{"formula": "Ni2PTe2", "sg": "P6_3/mmc, No. 194", "case": "point defect Pt(Ni), substituted fraction x = 1/12", "xc": "r2SCAN-L", "remark": "doubtful: it includes the strain energy of another functional's geometry", "ΔE_sub [eV]": 0.04}
{"formula": "V3C2", "sg": "Cmcm, No. 63", "case": "point defect Ti(V) (4-fold site), substituted fraction x = 1/18", "xc": "DFT (PBEsol)", "ΔE_sub [eV]": -0.07}
{"formula": "thortveitite-type calcium pyroarsenate", "case": "point defect S(O) (site 1 of 3), substituted fraction x = 1/21", "xc": "hybrid DFT (HSE06)", "remark": "doubtful: the cell's symmetry or starting geometry may have kept it from a lower structure", "ΔE_sub [eV]": 3.59}
{"formula": "TaPd6Bi", "sg": "P4/mmm, No. 123", "case": "point defect Cd(Pd) (next to 8 Pd and 4 Ta), substituted fraction x = 1/24", "xc": "DFT (r2SCAN)", "ΔE_sub [eV]": 1.16}
{"formula": "SrTiIr", "sg": "P4/nmm, No. 129", "case": "vanadium at the titanium position, substituted fraction x = 1/8", "xc": "DFT (LDA)", "remark": "doubtful: it includes the strain energy of another functional's geometry", "ΔE_sub [eV]": 0.81}
{"formula": "chromium gallium carbide MAX phase", "case": "point defect Ca(Cr), substituted fraction x = 1/16", "xc": "MACE-MPA-0 (machine-learned potential)", "ΔE_sub [eV]": 1.75}
{"formula": "Y2AgNi3Ge4", "sg": "C222, No. 21", "case": "point defect Si(Ge) (site 2 of 3), substituted fraction x = 1/12", "xc": "vdW-DF-C09", "remark": "doubtful: it includes the strain energy of another functional's geometry", "ΔE_sub [eV]": -0.43}
{"formula": "LaCuIrGe2", "sg": "I-4m2, No. 119", "case": "point defect Co(Ir), substituted fraction x = 1/5", "xc": "AM05", "remark": "doubtful: it includes the strain energy of another functional's geometry", "ΔE_sub [eV]": 0.35}